Mn3Al9Si (space group P63/mmc), Pb substituting for Al (13-fold site), 1 in 18 | PBEsol (remark: doubtful: the moment doesn't fit the electron count, so bands are partly filled on this k-mesh) | calculated energy gap between occupied and unoccupied states: 0.000 eV
lanthanum silver oxide La3AgO6 (space group P2/m), lutetium-for-lanthanum substitution (6-fold site), 1 in 12 | HSE06 | calculated energy gap between occupied and unoccupied states: 2.405 eV
iron nickel antimonide FeNiSb6 (space group C2/m), neutral antimony monovacancy (site 3 of 4), 32-atom cell | HSE06 | calculated energy gap between occupied and unoccupied states: 0.000 eV
ordered W0.5Mo0.5Se0.5Te1.5, bismuth-for-tellurium substitution (site 1 of 3) in a sheet, 1 in 18 | HSE06 | calculated energy gap between occupied and unoccupied states: 0.000 eV
Mo3VSeTe7 (space group P3m1), bismuth-for-tellurium substitution (site 6 of 7), 1 in 21 | B3LYP (remark: doubtful: the moment doesn't fit the electron count, so bands are partly filled on this k-mesh) | calculated energy gap between occupied and unoccupied states: 0.000 eV | net μ_spin per cell: 3 μ_B | maximum local spin moment: 1.269 μ_B
InAlS3 (space group P63/mmc), neutral In interstitial, 30-atom cell | LDA | calculated energy gap between occupied and unoccupied states: 0.000 eV
Cd7S5Se2 (space group I-4m2), antimony-for-selenium substitution, 1 in 4 | vdW-DF2 | calculated energy gap between occupied and unoccupied states: 0.000 eV
Ga4NP2As (space group Cm), oxygen-for-phosphorus substitution (site 2 of 2), 1 in 8 | HSE06 | calculated energy gap between occupied and unoccupied states: 0.000 eV